Compound & Case & Theory & Result \\
\hline
delafossite PtCoO$_{2}$ & neutral point defect Va$_\text{Co}$, supercell of 28 atoms & DFT-PBEsol & DOS near E$_{F}$ (about ±0.4 eV) 0.489 states/eV per atom \\
nickel monoaluminide & film with its surfaces parallel to the (110) planes, ca. 12 Å thick, outermost aluminum exchanged for silicon & DFT-PBEsol & work function φ 5.0 eV \\